PdNi in R3̄m | DFT-LDA | V/N 12.4 Å^3/atom